First-principles data

| formula | functional | remark | inverse interface capacitance with frozen ions [m²/F] | added equivalent oxide thickness with frozen ions [Å] |
|---|---|---|---|---|
| P-3m1 La2O3(01-11), distorted by relaxation, on Pm-3m FeCo(110) | r2SCAN+rVV10 | an idealized interface; this method failed its lab check | 0.8 | 0.3 |
| Fm-3m SrF2(111) on P63/mmc Co(0001) | r2SCAN+rVV10 | an idealized interface; this method failed its lab check | 0.1 | 0.0 |